DFT results

Calculations on Ni3Co3IrMo [P-4m2, no. 115] with MS-B86bl yield a density of states N(E) averaged over approximately EF ± 0.4 eV of 1.073 states/eV per atom, a spin polarization ratio near the Fermi energy of -0.61 % and a largest atomic spin magnetic moment of 1.627 μ_B. With HSE12s, we obtain for a substitutional gallium impurity at the zinc site in ZnAg3Y4 [P4/mmm, no. 123] (1-in-4 replacement) a density of states N(E) averaged over approximately EF ± 0.4 eV of 0.621 states/eV per atom. Calculations on Ta2IrRu5Si4 [I4/mmm] with HISS yield a density of states N(E) averaged over approximately EF ± 0.4 eV of 0.373 states/eV per atom and a mixing enthalpy with respect to P4/mmm TaRu3Si2 and P4/mmm TaIr3Si2 of -15.90 meV/atom. Calculations on Cd substituting for Ag (5-fold site) in La2Ag3InAl4 [P-4m2] (1 in 12) with HSE06 yield a density of states N(E) averaged over approximately EF ± 0.4 eV of 0.364 states/eV per atom. Calculations on a neutral lattice vacancy in Na [Im-3m, no. 229] (calculated in a cell of 32 atoms) with LDA (remark: doubtful) yield a density of states N(E) averaged over approximately EF ± 0.4 eV of 0.529 states/eV per atom. Calculations on La4Bi2AsTe [P2/m] with r²SCAN yield a density of states N(E) averaged over approximately EF ± 0.4 eV of 0.340 states/eV per atom. With rSCAN, we obtain for In3S4 [Fd-3m, no. 227] a density of states N(E) averaged over approximately EF ± 0.4 eV of 0.329 states/eV per atom. Calculations on a neutral Si-on-Rh antisite in Rh2PdSi2 [P4/mbm] (30-atom cell) with r²SCAN yield a density of states N(E) averaged over approximately EF ± 0.4 eV of 0.298 states/eV per atom. With WC, we obtain for a substitutional germanium impurity at the gold site in L10 CuAu (6.25% Ge doping) a density of states N(E) averaged over approximately EF ± 0.4 eV of 0.268 states/eV per atom. With HSE12, we obtain for InPd6Hf [P4/mmm, no. 123] a density of states N(E) averaged over approximately EF ± 0.4 eV of 0.166 states/eV per atom. With LDA, we obtain for a substitutional bismuth impurity at the tellurium site (site 2 of 4) in TiHfSe2Te2 [P3m1, no. 156] (1-in-12 replacement) a density of states N(E) averaged over approximately EF ± 0.4 eV of 0.442 states/eV per atom. Calculations on Al8Ir4Ru11CoTi8 [I4mm, no. 107] with optB88-vdW yield a density of states N(E) averaged over approximately EF ± 0.4 eV of 0.297 states/eV per atom. Calculations on a neutral vacancy on the nickel sublattice in GaNi4Sc [F-43m, no. 216] (calculated in a cell of 24 atoms) with HISS yield a density of states N(E) averaged over approximately EF ± 0.4 eV of 0.428 states/eV per atom. Calculations on a neutral In vacancy (next to 4 As) in In3Al3N2As4 [P3m1] (36-atom cell) with r²SCAN yield a density of states N(E) averaged over approximately EF ± 0.4 eV of 0.213 states/eV per atom. Calculations on neutral palladium on the iron site in Pd3Fe [I4/mmm, no. 139] (calculated in a cell of 32 atoms) with r²SCAN yield a density of states N(E) averaged over approximately EF ± 0.4 eV of 0.731 states/eV per atom, a spin polarization ratio near the Fermi energy of -38.28 %, a total magnetization of the cell of 30.73 μ_B and a largest atomic spin magnetic moment of 3.480 μ_B. With PBEsol, we obtain for a neutral phosphorus interstitial in Ta2BP [P63/mmc, no. 194] (calculated in a cell of 32 atoms) a density of states N(E) averaged over approximately EF ± 0.4 eV of 0.292 states/eV per atom.